Computed values

Calculations on the reaction Fe* + 3 F* + 3 Al(CH3)3(g) → Fe vacancy + Fe(CH3)3(g) + 3 AlF(CH3)2(g) at a top Fe atom (originally bonded to 5 F) on 5-coordinated surface site of FeF3 (01-12) (1.33 nm² surface cell) with ωB97M-V//r²SCAN+rVV10 (remark: r2SCAN+rVV10 missed its lab check on which materials etch) yield an overall reaction energy per atom removed of 3.02 eV.
With HSE06-D3(BJ)//r²SCAN+rVV10, we obtain for the reaction Zr* + 4 F* + pyridine(g) → Zr vacancy + ZrF4(py)(g) (py = pyridine) at a top Zr atom (originally bonded to 6 F) on amorphous-phase ZrF4 (1.39 nm² surface cell) (remark: not checked against measurements; one site of one small amorphous model) an overall reaction energy per atom removed of 1.67 eV.
With RPBE//r²SCAN+rVV10, we obtain for the reaction Mg* + 2 F* + 2 NH3(g) → Mg vacancy + Mg(NH2)2(g) + 2 HF(g) at a top Mg atom (originally bonded to 5 F) on MgF2(110) (1.58 nm² surface cell) (remark: r2SCAN+rVV10 missed its lab check on which materials etch) an overall reaction energy per atom removed of 7.00 eV.
Calculations on the reaction Zr* + 4 F* + 2 SiH4(g) → ZrH2F2(g) + 2 SiH3F(g) at the added Zr atom (originally bonded to 6 F) on (100) surface of β-ZrF4 with one ZrF4 unit added (1.54 nm² surface cell) with r²SCAN+rVV10 (remark: this method missed its lab check on which materials etch) yield an overall reaction energy per atom removed of 4.35 eV.
With ωB97M-V//r²SCAN+rVV10, we obtain for the reaction Mn* + 2 Cl* + NH3(g) → Mn vacancy + MnCl(NH2)(g) + HCl(g) at a top Mn atom (originally bonded to 5 Cl) on MnCl2(10-14) (1.58 nm² cell) (remark: r2SCAN+rVV10 missed its lab check on which materials etch) an overall reaction energy per atom removed of 4.43 eV.
Calculations on the reaction Al* + 3 F* + 3 CH4(g) → Al vacancy + Al(CH3)3(g) + 3 HF(g) at a top Al atom (originally bonded to 6 F) on 6-coordinate surface site on α-AlF3(01-12) (1.92 nm² surface cell) with RPBE//r²SCAN+rVV10 (remark: r2SCAN+rVV10 missed its lab check on which materials etch) yield an overall reaction energy per atom removed of 8.93 eV.
With rev-vdW-DF2//r²SCAN+rVV10, we obtain for the reaction Y* + 3 HCl(g) + 2 pyridine(g) → Y vacancy holding 3 H + YCl3(py)2(g) (py = pyridine) at a top Y atom (originally bonded to 5 O) on bare bixbyite Y2O3(111) surface (1.94 nm² surface cell) (remark: not checked against measurements) an overall reaction energy per atom removed of -2.80 eV.
With RPBE//r²SCAN+rVV10, we obtain for the reaction Hf* + 4 F* + 3 SiI4(g) → Hf vacancy + HfFI3(g) + 3 SiFI3(g) at a top Hf atom (originally bonded to 6 F) on amorphous HfOF2 (1.39 nm² cell) (remark: r2SCAN+rVV10 missed its lab check on which materials etch; one site of one small amorphous model) an overall reaction energy per atom removed of 0.41 eV.
With RPBE//r²SCAN+rVV10, we obtain for the reaction Sc* + 3 F* + 3 Ga(NMe2)3(g) → Sc vacancy + Sc(NMe2)3(g) + 3 GaF(NMe2)2(g) at a top Sc atom (originally bonded to 5 F) on 5-coordinated surface site of ScF3 (100) (1.62 nm² surface cell) (remark: r2SCAN+rVV10 missed its lab check on which materials etch; includes a rearrangement of the surface; the vacancy's form may be peculiar to r2SCAN+rVV10) an overall reaction energy per atom removed of 6.18 eV.
Calculations on the etch reaction CuCl2(s) + Hacnac(g) → CuCl(acnac)(g) + HCl(g) (acnac = 4-iminopent-2-en-2-olate) of bulk solid phase of CuCl2 (C2/m) with rev-vdW-DF2//r²SCAN+rVV10 (remark: only r2SCAN+rVV10 has a lab check's verdict) yield an overall reaction energy per atom removed of 1.22 eV.
Calculations on the reaction Zn* + 2 F* + en(g) → Zn vacancy + ZnF2(en)(g) (en = ethylenediamine) at a top Zn atom (originally bonded to 5 F) on ZnF2(110) (1.65 nm² cell) with ωB97M-V//r²SCAN+rVV10 (remark: not checked against measurements) yield an overall reaction energy per atom removed of 2.21 eV.
Calculations on the etch reaction NiO(s) + 2 Htfac(g) → Ni(tfac)2(g) + H2O(g) (tfac = trifluoroacetylacetonate) of bulk solid phase of NiO (Fm-3m) with HSE06-D3(BJ)//r²SCAN+rVV10 (remark: only r2SCAN+rVV10 has a lab check's verdict; another spin state is close in energy) yield an overall reaction energy per atom removed of 0.57 eV.
Calculations on the reaction Hf* + 4 F* + Hacac(g) → Hf vacancy + HfF3(acac)(g) + HF(g) at a top Hf atom (originally bonded to 6 F; already out on the surface, 6.3 Å from its lattice site) on F-terminated m-HfO2(-111) (18.3 F nm⁻²) (1.31 nm² cell of a rebuilt version of the surface) with r²SCAN+rVV10 (remark: this method missed its lab check on which materials etch; the surface has many rebuilt forms, and lower ones may exist; the surface is metastable, as it has a lower form) yield an overall reaction energy per atom removed of 2.29 eV.
With ωB97M-V//r²SCAN+rVV10, we obtain for the etch reaction MgCl2(s) + 2 PF3(g) → MgCl2(PF3)2(g) of bulk MgCl2 (R-3m) (remark: only r2SCAN+rVV10 has a lab check's verdict) an overall reaction energy per atom removed of 2.19 eV.
With ωB97M-V//r²SCAN+rVV10, we obtain for the reaction Sr* + 2 F* + 2 HBr(g) → Sr vacancy + SrBr2(g) + 2 HF(g) at a top Sr atom (originally bonded to 7 F) on SrF2(111) (1.29 nm² surface cell) (remark: r2SCAN+rVV10 missed its lab check on which materials etch) an overall reaction energy per atom removed of 5.99 eV.
With HSE06-D3(BJ)//r²SCAN+rVV10, we obtain for the reaction La* + 3 Cl* + NH3(g) → La vacancy + LaCl2(NH2)(g) + HCl(g) at a top La atom (originally bonded to 8 Cl) on LaCl3(10-10) (1.96 nm² cell) (remark: r2SCAN+rVV10 missed its lab check on which materials etch) an overall reaction energy per atom removed of 6.46 eV.
With HSE06-D3(BJ)//r²SCAN+rVV10, we obtain for the etch reaction CrF3(s) + H(Me2amd)(g) → CrF2(Me2amd)(g) + HF(g) (Me2amd = N,N'-dimethylacetamidinate) of bulk solid phase of CrF3 (R-3c) (remark: only r2SCAN+rVV10 has a lab check's verdict) an overall reaction energy per atom removed of 3.04 eV.
Calculations on the reaction Sn* + 4 F* + 4 Htfac(g) → Sn vacancy + Sn(tfac)4(g) + 4 HF(g) (tfac = trifluoroacetylacetonate) at a top Sn atom (originally bonded to 6 F) on SnF4(001) (1.65 nm² surface cell) with RPBE//r²SCAN+rVV10 (remark: r2SCAN+rVV10 missed its lab check on which materials etch) yield an overall reaction energy per atom removed of 3.27 eV.
Calculations on the reaction Ga* + 3 F* + TMEDA(g) → GaF3(TMEDA)(g) (TMEDA = tetramethylethylenediamine) at the added Ga atom (originally bonded to 6 F) on GaF3(01-12) with a single GaF3 unit added (2.01 nm² surface cell) with RPBE//r²SCAN+rVV10 (remark: not checked against measurements) yield an overall reaction energy per atom removed of -0.34 eV.
With ωB97M-V//r²SCAN+rVV10, we obtain for the reaction Hf* + 4 Cl* + 4 CH3COOH(g) → Hf vacancy + Hf(CH3COO)4(g) + 4 HCl(g) at a top Hf atom (originally bonded to 4 O and 3 Cl) on chlorine-terminated m-HfO2(-111) with a Cl surface density of 9.2 nm⁻² (1.31 nm² surface cell) (remark: r2SCAN+rVV10 missed its lab check on which materials etch; includes the strain of a crowded layer; may include a rearrangement of the surface) an overall reaction energy per atom removed of 1.15 eV.
Calculations on the reaction Pd* + 2 Cl* + DME(g) → Pd vacancy + PdCl2(DME)(g) (DME = 1,2-dimethoxyethane) at a top Pd atom (originally bonded to 4 Cl) on (110) facet of α-PdCl2 (1.55 nm² surface cell) with rev-vdW-DF2//r²SCAN+rVV10 (remark: not checked against measurements) yield an overall reaction energy per atom removed of 2.80 eV.
With ωB97M-V//r²SCAN+rVV10, we obtain for the reaction Ni* + 2 F* + C2H6(g) → Ni vacancy + NiF(C2H5)(g) + HF(g) at a top Ni atom (originally bonded to 5 F) on NiF2(110) (1.20 nm² surface cell) (remark: r2SCAN+rVV10 missed its lab check on which materials etch; another spin state is close in energy) an overall reaction energy per atom removed of 7.11 eV.
Calculations on the reaction Cd* + 2 F* + 2 HBr(g) → Cd vacancy + CdBr2(g) + 2 HF(g) at a top Cd atom (originally bonded to 7 F) on CdF2(111) (1.50 nm² surface cell) with ωB97M-V//r²SCAN+rVV10 (remark: r2SCAN+rVV10 missed its lab check on which materials etch) yield an overall reaction energy per atom removed of 2.49 eV.
Calculations on the reaction Cu* + HCl(g) + 2 NH3(g) → Cu vacancy holding 1 H + CuCl(NH3)2(g) at a top Cu atom (originally bonded to 1 O) on clean Cu2O(111) surface (1.24 nm² surface cell) with RPBE//r²SCAN+rVV10 (remark: not checked against measurements; its electronic state is in doubt) yield an overall reaction energy per atom removed of -0.86 eV.